Relaxed structures from a DFT study of ScCp3 adsorbed on Al/Sc-terminated Al3Sc(111) precovered with 2.5 (Cp) per nm²

They can include metastable forms and reference structures, such as a clean host or a free molecule. Learned potentials proposed many of the starting structures, and made any amorphous part.

A slab (Al84C40H40Sc29), relaxed in rev-vdW-DF2 with the first 56 atoms held:
193
Lattice="15.3199 0 0 -7.66 13.2674 0 0 0 30" pbc="T T F"
Sc 0 0 6
Al 7.66 0 6
Al 2.736 0.948 6
Al 10.396 0.948 6
Sc 5.471 1.895 6
Al 13.131 1.895 6
Al 0.547 2.843 6
Al 8.207 2.843 6
Al 3.283 3.791 6
Sc 10.943 3.791 6
Al -1.641 4.738 6
Al 6.019 4.738 6
Sc 1.094 5.686 6
Al 8.754 5.686 6
Al -3.83 6.634 6
Al 3.83 6.634 6
Al -1.094 7.581 6
Sc 6.566 7.581 6
Al 1.641 8.529 6
Al 9.301 8.529 6
Sc -3.283 9.477 6
Al 4.377 9.477 6
Al -0.547 10.424 6
Al 7.113 10.424 6
Al -5.471 11.372 6
Sc 2.189 11.372 6
Al -2.736 12.32 6
Al 4.924 12.32 6
Al 6.019 0.316 8.364
Al 13.678 0.316 8.364
Al 1.094 1.264 8.364
Sc 8.754 1.264 8.364
Al 3.83 2.211 8.364
Al 11.49 2.211 8.364
Sc -1.094 3.159 8.364
Al 6.566 3.159 8.364
Al 1.641 4.107 8.364
Al 9.301 4.107 8.364
Sc 4.377 5.054 8.364
Al 12.037 5.054 8.364
Al -0.547 6.002 8.364
Al 7.113 6.002 8.364
Al 2.189 6.95 8.364
Sc 9.848 6.95 8.364
Al -2.736 7.897 8.364
Al 4.924 7.897 8.364
Sc 0 8.845 8.364
Al 7.66 8.845 8.364
Al -4.924 9.793 8.364
Al 2.736 9.793 8.364
Al -2.189 10.74 8.364
Sc 5.471 10.74 8.364
Al 0.547 11.688 8.364
Al 8.207 11.688 8.364
Sc -4.377 12.636 8.364
Al 3.283 12.636 8.364
Sc 12.022 0.646 10.687
Sc 2.203 2.538 10.674
Sc 7.666 4.426 10.71
Al 10.394 5.404 10.749
Sc -2.181 6.308 10.716
Sc 3.288 8.226 10.71
Sc 8.753 10.092 10.686
Sc -1.127 12.013 10.711
Al 4.354 0.649 10.828
Al 7.098 1.589 10.818
Al 9.815 2.509 10.752
Al 4.933 3.462 10.798
Al 12.661 3.457 10.788
Al 2.716 5.385 10.793
Al 5.492 6.331 10.795
Al 0.551 7.258 10.814
Al 8.189 7.265 10.804
Al -4.353 8.224 10.802
Al -1.652 9.172 10.815
Al 6.036 9.173 10.837
Al 1.099 10.146 10.799
Al -3.863 11.041 10.822
Al 3.839 11.078 10.842
Al 6.59 12.025 10.811
Al 1.639 12.941 10.809
Al -6.044 12.953 10.793
Al -0.531 1.56 10.87
Al 0.015 4.415 10.867
Sc 10.956 3.795 13.047
Al 3.287 3.858 13.025
Al 3.896 6.594 13.043
Al 9.333 8.476 13.009
Al 1.593 8.626 13.048
Al -2.868 12.327 13.046
Al 7.686 0.057 13.068
Al 2.569 0.903 13.101
Al 10.364 1.046 13.082
Al 5.959 4.726 13.052
Al 8.846 5.663 13.126
Al -1.06 7.646 13.052
Al 4.446 9.533 13.101
Al -0.521 10.408 13.097
Al -5.58 11.47 13.134
Al 5.053 12.361 13.079
Al 13.123 1.91 13.228
Al 0.53 2.823 13.187
Al 8.253 2.837 13.193
Al -1.653 4.698 13.218
Al 11.454 6.583 13.151
Al 7.11 10.539 13.161
Sc 5.42 1.881 13.619
Sc 6.605 7.565 13.646
Sc -3.304 9.477 13.644
Sc 1.128 5.762 13.675
Sc 2.221 11.431 13.654
Sc 15.255 0.062 14.207
H 10.982 0.43 15.643
H 3.651 0.201 15.735
H 3.203 2.828 15.748
H 3.05 7.428 15.72
C 2.873 12.709 15.723
C 4.421 0.964 15.759
C 4.183 2.36 15.765
H 7.368 5.247 15.817
C 7.068 6.293 15.802
C 2.201 6.753 15.771
C 0.835 7.133 15.795
H 9.045 7.312 15.797
C 7.964 7.392 15.792
H 0.471 8.156 15.769
C -4.577 9.442 15.831
H 4.632 11.317 15.778
C 3.556 11.464 15.802
C 5.819 0.751 15.86
C 6.448 2.024 15.948
C 5.437 3.016 15.89
C 2.27 5.347 15.925
C 0.055 5.954 15.946
C 5.748 6.805 15.916
H -4.069 7.254 15.925
C -3.742 8.291 15.861
C 7.198 8.583 15.881
C -2.396 8.729 15.905
H 9.66 9.457 15.868
H 7.595 9.592 15.929
C -2.393 10.149 15.906
C -3.739 10.585 15.87
H -4.071 11.614 15.924
C 1.481 12.456 15.861
H -1.358 13.049 15.938
H 0.712 13.22 15.914
H 5.588 4.085 15.997
H 3.184 4.77 16.009
C 0.949 4.85 16.031
H -1.03 5.909 16.025
H 4.845 6.214 16.022
H -1.53 8.086 16.006
C 5.827 8.22 15.963
C 2.584 10.446 15.971
H -1.528 10.797 15.995
C 1.306 11.059 16.013
H 7.511 2.208 16.086
H -0.676 2.338 16.073
H 12.105 2.604 16.111
H 4.995 8.906 16.102
H 2.779 9.39 16.125
H 12.914 0.262 16.199
H 0.676 3.812 16.19
H 0.372 10.539 16.197
C -0.411 1.316 16.341
C 13.985 0.206 16.375
C 0.909 0.773 16.418
H 1.826 1.351 16.464
C 7.095 12.281 16.477
C -6.855 12.632 16.502
H 6.689 11.278 16.574
H -6.031 11.934 16.629
C 12.117 2.726 17.197
H -1.739 4.398 17.476
H 10.674 1.166 17.912
C 12.894 3.674 17.91
C 11.367 1.975 18.14
Sc 13.745 1.456 18.588
H 1.413 0.53 19.055
H 7.222 11.848 19.219
C 12.623 3.515 19.293
C 11.676 2.465 19.434
C 0.49 0.574 19.624
C 7.175 12.816 19.711
H -2.265 4.103 20.1
C 0.051 1.666 20.421
H 11.253 2.104 20.369
C 13.793 0.006 20.564
H 0.581 2.606 20.565
H 5.239 12.715 20.837
C 14.136 1.305 21.015
H 13.545 1.926 21.683

A slab (Al84C40H40Sc29), relaxed in rev-vdW-DF2 with the first 56 atoms held:
193
Lattice="15.3199 0 0 -7.66 13.2674 0 0 0 30" pbc="T T F"
Sc 0 0 6
Al 7.66 0 6
Al 2.736 0.948 6
Al 10.396 0.948 6
Sc 5.471 1.895 6
Al 13.131 1.895 6
Al 0.547 2.843 6
Al 8.207 2.843 6
Al 3.283 3.791 6
Sc 10.943 3.791 6
Al -1.641 4.738 6
Al 6.019 4.738 6
Sc 1.094 5.686 6
Al 8.754 5.686 6
Al -3.83 6.634 6
Al 3.83 6.634 6
Al -1.094 7.581 6
Sc 6.566 7.581 6
Al 1.641 8.529 6
Al 9.301 8.529 6
Sc -3.283 9.477 6
Al 4.377 9.477 6
Al -0.547 10.424 6
Al 7.113 10.424 6
Al -5.471 11.372 6
Sc 2.189 11.372 6
Al -2.736 12.32 6
Al 4.924 12.32 6
Al 6.019 0.316 8.364
Al 13.678 0.316 8.364
Al 1.094 1.264 8.364
Sc 8.754 1.264 8.364
Al 3.83 2.211 8.364
Al 11.49 2.211 8.364
Sc -1.094 3.159 8.364
Al 6.566 3.159 8.364
Al 1.641 4.107 8.364
Al 9.301 4.107 8.364
Sc 4.377 5.054 8.364
Al 12.037 5.054 8.364
Al -0.547 6.002 8.364
Al 7.113 6.002 8.364
Al 2.189 6.95 8.364
Sc 9.848 6.95 8.364
Al -2.736 7.897 8.364
Al 4.924 7.897 8.364
Sc 0 8.845 8.364
Al 7.66 8.845 8.364
Al -4.924 9.793 8.364
Al 2.736 9.793 8.364
Al -2.189 10.74 8.364
Sc 5.471 10.74 8.364
Al 0.547 11.688 8.364
Al 8.207 11.688 8.364
Sc -4.377 12.636 8.364
Al 3.283 12.636 8.364
Al 4.37 0.601 10.744
Sc 12.047 0.654 10.713
Sc 2.201 2.517 10.697
Sc 7.639 4.417 10.716
Sc -2.202 6.324 10.671
Sc 3.296 8.24 10.678
Sc 8.761 10.099 10.697
Sc -1.086 11.989 10.724
Al -0.517 1.59 10.825
Al 7.156 1.563 10.759
Al 9.854 2.541 10.821
Al 4.885 3.542 10.785
Al 12.589 3.503 10.835
Al 0.011 4.457 10.812
Al 10.397 5.347 10.793
Al 0.556 7.241 10.783
Al 8.188 7.258 10.803
Al -4.356 8.223 10.799
Al -1.639 9.14 10.825
Al 6.044 9.153 10.804
Al 1.113 10.099 10.823
Al -3.815 11.043 10.818
Al 3.835 11.078 10.821
Al 6.584 12.024 10.816
Al 1.643 12.925 10.796
Al -6.027 12.952 10.81
Al 2.71 5.383 10.862
Al 5.458 6.334 10.856
Al 10.314 0.917 13.038
Sc 5.47 1.905 13.047
Al 11.451 6.604 13.042
Al 9.348 8.469 13.033
Al 4.458 9.512 13.024
Al 2.843 0.934 13.076
Al 13.215 1.971 13.065
Al 8.142 2.786 13.134
Al 0.566 3.013 13.088
Al 8.802 5.72 13.052
Al 3.787 6.621 13.147
Al -0.995 7.511 13.109
Al 1.609 8.397 13.091
Al -0.507 10.322 13.054
Al 7.089 10.491 13.098
Al -5.432 11.414 13.065
Al 4.991 12.312 13.106
Al 7.638 0.049 13.179
Al 5.948 4.709 13.187
Al -1.558 4.776 13.169
Al -2.753 12.38 13.163
Al 3.284 3.794 13.262
Sc 10.916 3.746 13.637
Sc -3.267 9.471 13.632
Sc 2.203 11.344 13.608
Sc 0.062 0.076 13.672
Sc 6.601 7.597 13.681
Sc 1.136 5.687 14.189
H 1.983 1.844 15.545
C 1.177 1.122 15.673
H 3.583 9.368 15.742
C -0.209 1.409 15.811
H 11.77 1.483 15.79
H 9.105 2.048 15.768
H -0.662 2.395 15.8
C 11.317 2.471 15.789
C 9.926 2.762 15.774
H -2.266 7.381 15.849
C -2.742 8.359 15.832
C -4.14 8.599 15.848
H 0.898 9.362 15.774
C 1.525 10.246 15.777
C 2.943 10.244 15.754
C 3.384 11.59 15.849
C -6.305 12.99 15.835
C 12.013 3.702 15.91
C 9.769 4.165 15.872
C 6.544 6.444 15.929
H 8.771 6.633 15.886
C 7.797 7.106 15.867
H 10.404 7.844 15.897
C 7.56 8.503 15.858
C 6.16 8.712 15.928
H 8.323 9.275 15.871
C -2.086 9.621 15.87
H -1.018 9.788 15.948
C -4.347 10 15.879
C -3.077 10.635 15.896
C 1.086 11.593 15.87
H 4.419 11.906 15.923
C 2.239 12.42 15.921
H -5.34 12.494 15.851
C 14.437 0.183 16.035
H 13.089 3.812 15.977
H 8.811 4.668 15.953
C 11.061 4.752 15.958
H 6.389 5.368 15.976
C 5.53 7.441 15.968
H 5.672 9.68 15.995
H -5.31 10.492 15.967
H -2.893 11.703 15.992
H 0.057 11.932 15.969
C 7.741 12.407 16.049
H 9.898 0.224 16.076
H 3.409 5.228 16.066
H 11.285 5.805 16.1
H 4.466 7.256 16.063
H 13.377 0.078 16.24
H 2.46 7.769 16.232
H 7.536 11.358 16.247
C 2.394 5.529 16.331
C 1.873 6.86 16.277
H 3.883 2.888 16.371
H 1.291 3.55 16.434
C 0.468 6.795 16.393
C 1.264 4.635 16.482
C 0.089 5.439 16.517
H -0.206 7.644 16.452
H -0.924 5.081 16.674
C 3.922 2.957 17.46
H 5.652 4.343 17.796
H 2.24 1.635 18.118
C 4.858 3.721 18.205
C 3.061 2.301 18.378
Sc 2.641 4.721 18.673
H 2.174 7.848 18.785
H -0.036 6.342 19.105
C 2.072 6.996 19.452
C 4.584 3.531 19.582
C 0.908 6.206 19.623
C 3.469 2.657 19.69
C 3.078 6.488 20.318
H 5.135 3.975 20.407
H 4.088 6.88 20.423
H 3.016 2.307 20.615
C 1.19 5.214 20.601
H 0.496 4.458 20.961
C 2.525 5.4 21.04
H 3.04 4.8 21.785

A slab (Al84C40H40Sc29), relaxed in rev-vdW-DF2 with the first 56 atoms held:
193
Lattice="15.3199 0 0 -7.66 13.2674 0 0 0 30" pbc="T T F"
Sc 0 0 6
Al 7.66 0 6
Al 2.736 0.948 6
Al 10.396 0.948 6
Sc 5.471 1.895 6
Al 13.131 1.895 6
Al 0.547 2.843 6
Al 8.207 2.843 6
Al 3.283 3.791 6
Sc 10.943 3.791 6
Al -1.641 4.738 6
Al 6.019 4.738 6
Sc 1.094 5.686 6
Al 8.754 5.686 6
Al -3.83 6.634 6
Al 3.83 6.634 6
Al -1.094 7.581 6
Sc 6.566 7.581 6
Al 1.641 8.529 6
Al 9.301 8.529 6
Sc -3.283 9.477 6
Al 4.377 9.477 6
Al -0.547 10.424 6
Al 7.113 10.424 6
Al -5.471 11.372 6
Sc 2.189 11.372 6
Al -2.736 12.32 6
Al 4.924 12.32 6
Al 6.019 0.316 8.364
Al 13.678 0.316 8.364
Al 1.094 1.264 8.364
Sc 8.754 1.264 8.364
Al 3.83 2.211 8.364
Al 11.49 2.211 8.364
Sc -1.094 3.159 8.364
Al 6.566 3.159 8.364
Al 1.641 4.107 8.364
Al 9.301 4.107 8.364
Sc 4.377 5.054 8.364
Al 12.037 5.054 8.364
Al -0.547 6.002 8.364
Al 7.113 6.002 8.364
Al 2.189 6.95 8.364
Sc 9.848 6.95 8.364
Al -2.736 7.897 8.364
Al 4.924 7.897 8.364
Sc 0 8.845 8.364
Al 7.66 8.845 8.364
Al -4.924 9.793 8.364
Al 2.736 9.793 8.364
Al -2.189 10.74 8.364
Sc 5.471 10.74 8.364
Al 0.547 11.688 8.364
Al 8.207 11.688 8.364
Sc -4.377 12.636 8.364
Al 3.283 12.636 8.364
Sc 12.026 0.634 10.713
Sc 2.19 2.526 10.699
Sc 7.66 4.435 10.728
Sc -2.189 6.309 10.71
Sc 3.288 8.213 10.701
Al 5.998 9.194 10.745
Sc 8.751 10.117 10.726
Sc -1.086 11.999 10.698
Al 4.392 0.643 10.83
Al -0.553 1.553 10.811
Al 7.097 1.598 10.797
Al 9.829 2.516 10.764
Al 4.935 3.463 10.807
Al 12.62 3.457 10.773
Al 0.003 4.419 10.832
Al 2.716 5.38 10.804
Al 10.382 5.396 10.776
Al 5.441 6.293 10.751
Al 0.559 7.25 10.793
Al 8.255 7.261 10.77
Al -4.371 8.224 10.836
Al -1.665 9.157 10.782
Al 1.111 10.114 10.801
Al -3.81 11.045 10.807
Al 3.816 11.055 10.807
Al 6.57 12.014 10.818
Al 1.646 12.949 10.818
Al -6.024 12.961 10.823
Al 7.655 0.085 13.044
Al 3.312 3.853 13.041
Al -1.047 7.624 13.032
Sc 6.557 7.58 13.046
Al -0.548 10.354 13.026
Al -5.381 11.409 13.049
Al 2.771 0.918 13.102
Al 10.365 1.016 13.133
Al 0.48 2.784 13.067
Al 8.286 2.825 13.121
Sc 10.943 3.791 13.148
Al -1.69 4.669 13.112
Al 5.981 4.842 13.11
Al 11.426 6.585 13.129
Al 1.591 8.525 13.059
Al 7.033 10.344 13.116
Al 4.927 12.251 13.054
Al -2.756 12.361 13.12
Al 13.127 1.922 13.193
Al 3.87 6.632 13.171
Al 9.248 8.476 13.171
Al 4.414 9.461 13.171
Al 8.752 5.706 13.288
Sc 1.07 5.662 13.623
Sc 2.153 11.393 13.578
Sc 5.483 1.974 13.674
Sc -3.285 9.45 13.659
Sc 7.668 13.19 13.651
H 11.443 4.733 15.511
H -0.451 3.756 15.73
H 7.035 3.998 15.706
H 8.737 10.887 15.729
C 8.252 11.859 15.747
C 0.942 12.005 15.718
H -0.045 12.461 15.739
H 9.981 0.506 15.829
C 6.348 3.156 15.751
C 4.934 3.264 15.806
H 4.382 4.198 15.809
C 1.646 4.539 15.821
C 0.231 4.6 15.758
C -0.158 5.964 15.813
C -3.407 8.152 15.836
C 1.211 10.613 15.795
H 6.112 11.268 15.784
C 6.849 12.066 15.782
C 2.184 12.695 15.761
C 14.268 0.191 15.926
C 6.691 1.784 15.895
H 2.236 3.628 15.873
C 2.136 5.87 15.926
H -1.186 6.315 15.857
C 1.023 6.747 15.923
H -3.534 7.072 15.884
H -1.185 8.409 15.911
C -2.173 8.854 15.86
C -4.457 9.112 15.887
H 0.46 9.832 15.866
C -2.456 10.242 15.913
C -3.866 10.401 15.938
C 2.618 10.437 15.87
C 3.214 11.727 15.858
C -6.438 13.124 15.884
H 2.293 0.024 15.958
H 13.296 0.668 16.037
C 0.211 0.843 15.995
C 5.487 1.045 16.025
H 7.704 1.397 15.962
C 4.401 1.961 15.969
H 9.804 8.88 15.979
H 3.141 9.492 16.003
H -1.721 11.036 16.009
H 4.267 11.947 15.996
H 3.353 1.718 16.111
H 3.174 6.167 16.054
H 1.076 7.824 16.053
H -4.39 11.344 16.052
H 0.38 1.901 16.171
C 11.198 3.888 16.168
H -2.259 13.243 16.202
H 8.983 3.978 16.268
C 9.902 3.489 16.567
H 13.212 3.06 16.679
C 12.135 3.024 16.805
H 9.398 6.276 16.826
C 10.031 2.445 17.507
C 11.418 2.136 17.631
C 9.49 6.131 17.901
H 9.216 1.927 18.01
H 11.838 1.344 18.246
H 8.015 4.503 18.331
H -0.981 5.178 18.408
H -4.291 7.659 18.473
Sc 11.183 4.442 18.718
C 8.767 5.203 18.685
H -1.382 2.552 18.843
C 10.351 6.86 18.771
C -1.622 4.746 19.176
C -1.814 3.367 19.418
C 9.185 5.351 20.036
C 10.125 6.404 20.087
C -2.359 5.468 20.154
H -2.377 6.549 20.259
C 12.6 3.229 20.492
H 12.245 2.291 20.915
H 8.805 4.787 20.886
C 12.281 4.532 20.966
H 10.628 6.765 20.979
H 11.643 4.756 21.817

A slab (Al84C40H40Sc29), relaxed in rev-vdW-DF2 with the first 56 atoms held:
193
Lattice="15.3199 0 0 -7.66 13.2674 0 0 0 30" pbc="T T F"
Sc 0 0 6
Al 7.66 0 6
Al 2.736 0.948 6
Al 10.396 0.948 6
Sc 5.471 1.895 6
Al 13.131 1.895 6
Al 0.547 2.843 6
Al 8.207 2.843 6
Al 3.283 3.791 6
Sc 10.943 3.791 6
Al -1.641 4.738 6
Al 6.019 4.738 6
Sc 1.094 5.686 6
Al 8.754 5.686 6
Al -3.83 6.634 6
Al 3.83 6.634 6
Al -1.094 7.581 6
Sc 6.566 7.581 6
Al 1.641 8.529 6
Al 9.301 8.529 6
Sc -3.283 9.477 6
Al 4.377 9.477 6
Al -0.547 10.424 6
Al 7.113 10.424 6
Al -5.471 11.372 6
Sc 2.189 11.372 6
Al -2.736 12.32 6
Al 4.924 12.32 6
Al 6.019 0.316 8.364
Al 13.678 0.316 8.364
Al 1.094 1.264 8.364
Sc 8.754 1.264 8.364
Al 3.83 2.211 8.364
Al 11.49 2.211 8.364
Sc -1.094 3.159 8.364
Al 6.566 3.159 8.364
Al 1.641 4.107 8.364
Al 9.301 4.107 8.364
Sc 4.377 5.054 8.364
Al 12.037 5.054 8.364
Al -0.547 6.002 8.364
Al 7.113 6.002 8.364
Al 2.189 6.95 8.364
Sc 9.848 6.95 8.364
Al -2.736 7.897 8.364
Al 4.924 7.897 8.364
Sc 0 8.845 8.364
Al 7.66 8.845 8.364
Al -4.924 9.793 8.364
Al 2.736 9.793 8.364
Al -2.189 10.74 8.364
Sc 5.471 10.74 8.364
Al 0.547 11.688 8.364
Al 8.207 11.688 8.364
Sc -4.377 12.636 8.364
Al 3.283 12.636 8.364
Sc 12.048 0.625 10.658
Sc 2.17 2.527 10.725
Sc 7.652 4.423 10.683
Sc -2.16 6.341 10.697
Sc 3.286 8.201 10.674
Sc 8.751 10.088 10.735
Sc -1.101 12.022 10.692
Al 4.381 0.659 10.808
Al -0.581 1.633 10.768
Al 9.861 2.538 10.84
Al 4.925 3.454 10.8
Al 12.557 3.481 10.81
Al 10.428 5.344 10.808
Al 2.71 5.38 10.789
Al 5.49 6.345 10.795
Al 8.217 7.242 10.841
Al 0.573 7.269 10.816
Al -4.337 8.203 10.818
Al -1.645 9.195 10.804
Al 6.005 9.158 10.85
Al 1.122 10.136 10.808
Al -3.835 11.044 10.816
Al 3.813 11.051 10.839
Al 6.529 11.968 10.758
Al -5.987 12.936 10.758
Al 1.657 12.952 10.849
Al 7.126 1.591 10.861
Al -0.018 4.43 10.856
Sc 15.287 0.007 13.049
Al 3.286 3.889 13.031
Al 5.966 4.757 13.013
Al -1.042 7.678 13.012
Al 9.402 8.433 13.042
Al -2.805 12.371 13.034
Al 7.697 0.038 13.135
Al 2.656 0.883 13.138
Al 10.402 1.005 13.103
Al -1.758 4.665 13.128
Al 8.898 5.572 13.102
Al 3.865 6.615 13.055
Al 1.653 8.634 13.107
Al -0.443 10.445 13.087
Al 4.926 12.322 13.136
Al 13.106 1.9 13.169
Al 0.463 2.802 13.176
Al 8.296 2.842 13.183
Al 11.482 6.521 13.183
Al 4.344 9.529 13.166
Al 7.055 10.5 13.152
Al -5.514 11.434 13.163
Sc 1.058 5.707 13.614
Sc 6.63 7.576 13.586
Sc -3.265 9.509 13.616
Sc 5.408 1.933 13.65
Sc 2.19 11.416 14.006
Sc 10.969 3.735 14.27
C 3.991 2.311 15.745
H 2.927 2.538 15.718
H 9.025 6.838 15.652
C 7.993 7.173 15.693
H 3.979 12.82 15.693
H 9.073 0.493 15.849
H 11.597 1.434 15.802
C 5.06 3.245 15.805
H 4.967 4.326 15.806
H 6.904 5.234 15.816
H -1.289 5.393 15.823
C -0.219 5.577 15.804
C 6.863 6.319 15.775
C 1.806 6.665 15.831
C 0.4 6.853 15.774
H -0.113 7.807 15.788
C 7.539 8.519 15.761
H 8.159 9.413 15.799
C -1.971 9.597 15.786
H -0.886 9.599 15.8
C -2.789 10.753 15.776
H -2.429 11.776 15.796
H 3.957 0.098 15.932
C 4.543 1.01 15.867
C 0.806 4.595 15.893
C 2.053 5.27 15.915
C 5.705 7.134 15.907
H -2.489 7.425 15.942
H 2.551 7.456 15.877
C -2.815 8.458 15.865
C 6.127 8.487 15.898
C -4.157 8.917 15.924
C -4.146 10.334 15.865
C 5.951 1.136 15.987
H 14.142 1.19 15.966
C 6.268 2.521 15.95
H 0.657 3.521 16
H 5.493 9.36 16.006
H -5.012 10.986 15.963
C 1.75 12.748 16.038
H 6.658 0.327 16.145
H 7.254 2.963 16.062
H 3.022 4.806 16.052
H 4.687 6.783 16.051
H 10.289 8.296 16.073
H 6.003 11.838 16.132
C 3.115 12.313 16.142
C 0.923 11.625 16.244
C 11.339 2.365 16.321
H -0.162 11.632 16.297
H 9.09 2.345 16.367
C 10.015 2.907 16.411
H 13.336 3.394 16.369
C 12.255 3.464 16.433
C 1.749 10.484 16.429
C 3.093 10.894 16.354
H 3.96 10.254 16.475
C 10.121 4.293 16.632
C 11.5 4.638 16.642
H 1.406 9.472 16.631
H 9.291 4.973 16.806
H 11.898 5.634 16.819
C 14.049 0.626 16.896
C 6.131 12.505 16.985
Sc 11.825 0.418 18.012
C 14.181 1.133 18.219
H 8.705 1.011 18.285
C 6.085 12.15 18.358
H -0.935 2.167 18.493
H 5.908 11.153 18.757
C 9.548 0.817 18.942
C 14.014 0.051 19.116
H 1.865 11.855 19.109
H 10.355 2.866 19.336
C 2.311 12.808 19.391
C 10.406 1.793 19.509
H 14.07 0.107 20.2
C 3.43 12.993 20.24
C 11.359 1.121 20.313
H 3.984 12.208 20.748
H 12.152 1.594 20.887

A slab (Al84C40H40Sc29), relaxed in rev-vdW-DF2 with the first 56 atoms held:
193
Lattice="15.3199 0 0 -7.66 13.2674 0 0 0 30" pbc="T T F"
Sc 0 0 6
Al 7.66 0 6
Al 2.736 0.948 6
Al 10.396 0.948 6
Sc 5.471 1.895 6
Al 13.131 1.895 6
Al 0.547 2.843 6
Al 8.207 2.843 6
Al 3.283 3.791 6
Sc 10.943 3.791 6
Al -1.641 4.738 6
Al 6.019 4.738 6
Sc 1.094 5.686 6
Al 8.754 5.686 6
Al -3.83 6.634 6
Al 3.83 6.634 6
Al -1.094 7.581 6
Sc 6.566 7.581 6
Al 1.641 8.529 6
Al 9.301 8.529 6
Sc -3.283 9.477 6
Al 4.377 9.477 6
Al -0.547 10.424 6
Al 7.113 10.424 6
Al -5.471 11.372 6
Sc 2.189 11.372 6
Al -2.736 12.32 6
Al 4.924 12.32 6
Al 6.019 0.316 8.364
Al 13.678 0.316 8.364
Al 1.094 1.264 8.364
Sc 8.754 1.264 8.364
Al 3.83 2.211 8.364
Al 11.49 2.211 8.364
Sc -1.094 3.159 8.364
Al 6.566 3.159 8.364
Al 1.641 4.107 8.364
Al 9.301 4.107 8.364
Sc 4.377 5.054 8.364
Al 12.037 5.054 8.364
Al -0.547 6.002 8.364
Al 7.113 6.002 8.364
Al 2.189 6.95 8.364
Sc 9.848 6.95 8.364
Al -2.736 7.897 8.364
Al 4.924 7.897 8.364
Sc 0 8.845 8.364
Al 7.66 8.845 8.364
Al -4.924 9.793 8.364
Al 2.736 9.793 8.364
Al -2.189 10.74 8.364
Sc 5.471 10.74 8.364
Al 0.547 11.688 8.364
Al 8.207 11.688 8.364
Sc -4.377 12.636 8.364
Al 3.283 12.636 8.364
Sc 12.035 0.629 10.715
Sc 2.182 2.53 10.717
Sc 7.67 4.423 10.71
Al 2.779 5.355 10.749
Sc -2.19 6.325 10.723
Al 0.546 7.293 10.747
Sc 3.287 8.21 10.739
Sc 8.756 10.117 10.687
Al 3.875 11.051 10.748
Sc -1.09 12.002 10.72
Al 1.633 12.986 10.743
Al 4.39 0.646 10.797
Al -0.546 1.569 10.815
Al 7.088 1.576 10.793
Al 9.863 2.532 10.812
Al 4.928 3.457 10.819
Al 12.571 3.485 10.812
Al -0.038 4.391 10.758
Al 10.398 5.362 10.802
Al 5.481 6.323 10.83
Al 8.185 7.289 10.801
Al -4.378 8.229 10.816
Al -1.649 9.164 10.825
Al 6.024 9.154 10.815
Al 1.079 10.075 10.754
Al -3.822 11.033 10.786
Al 6.574 12.02 10.821
Al -6.03 12.954 10.808
Al 2.771 0.893 13.045
Al 8.198 2.758 13.024
Sc 1.099 5.681 13.039
Al 11.415 6.646 13.045
Sc 2.203 11.366 13.039
Al -2.81 12.301 13.034
Al 10.355 0.887 13.142
Al 13.157 1.965 13.06
Al 0.51 2.928 13.133
Al 5.964 4.712 13.093
Al 8.742 5.79 13.059
Al 3.763 6.546 13.102
Al -0.979 7.563 13.121
Al 9.29 8.513 13.115
Al 4.356 9.582 13.116
Al -0.438 10.404 13.126
Al 7.069 10.448 13.075
Al -5.425 11.384 13.074
Al 0.097 13.242 13.134
Al 3.273 3.824 13.199
Al -1.597 4.74 13.197
Al 4.895 12.289 13.175
Al 1.644 8.523 13.312
Sc 0.013 0.029 13.623
Sc 10.891 3.786 13.573
Sc 6.482 7.594 13.636
Sc -3.219 9.451 13.613
Sc 5.481 1.843 13.654
H 3.891 7.897 15.631
H 8.405 3.66 15.699
C 9.489 3.706 15.686
C 10.258 4.898 15.743
C 4.971 7.756 15.678
C -2.131 8.546 15.731
C 5.877 0.501 15.769
C 1.005 0.901 15.789
C -0.369 1.261 15.8
H 1.831 1.606 15.831
C 6.757 1.611 15.842
H -0.742 2.282 15.819
C 10.385 2.604 15.781
H 5.184 5.539 15.814
H 9.86 5.907 15.787
C 5.658 6.516 15.784
H -1.33 7.81 15.755
C -3.521 8.276 15.838
C 5.928 8.799 15.808
C -1.954 9.959 15.77
H -0.995 10.471 15.821
H -1.474 12.727 15.77
C 14.178 0.07 15.873
H 3.646 0.394 15.906
C 4.546 0.996 15.851
H 7.839 1.542 15.899
H 10.108 1.554 15.859
C 11.699 3.119 15.886
C 11.626 4.537 15.855
H -3.968 7.293 15.941
C -4.204 9.518 15.931
H 5.684 9.857 15.851
C -3.236 10.554 15.897
C 7.422 12.241 15.917
C -6.578 12.751 15.866
H 13.095 0.01 15.97
C 4.603 2.408 15.96
C 5.972 2.788 15.952
H -2.867 5.219 16.011
C 7.036 6.793 15.969
C 7.205 8.204 15.981
H -3.435 11.612 16.033
H -5.671 12.159 15.952
H 12.594 2.53 16.055
H 3.76 3.075 16.122
H 6.346 3.795 16.112
H -5.271 9.653 16.082
H 7.157 11.197 16.052
H 2.859 5.898 16.201
H 7.81 6.053 16.152
H 8.138 8.731 16.163
H 1.011 3.989 16.417
H -0.927 5.697 16.575
C 2.753 5.228 17.053
C 1.769 4.207 17.167
C -0.998 5.596 17.66
H 1.133 9.05 17.933
H -0.726 3.399 17.964
C 3.59 5.154 18.192
H 3.565 7.923 18.167
H -1.385 7.693 18.34
C 1.96 3.554 18.404
C -0.895 4.386 18.384
H 4.443 5.793 18.4
C -1.215 6.65 18.592
H 1.377 2.722 18.793
C 1.5 8.499 18.8
Sc 1.171 5.944 18.91
C 2.784 7.901 18.922
C 3.076 4.158 19.048
C -0.956 4.693 19.759
C -1.181 6.091 19.888
H 3.49 3.866 20.012
C 0.812 8.307 20.019
C 2.863 7.295 20.196
H -0.194 8.65 20.24
H -0.891 3.978 20.578
H 3.716 6.76 20.603
H -1.313 6.625 20.825
C 1.629 7.529 20.868
H 1.38 7.204 21.877
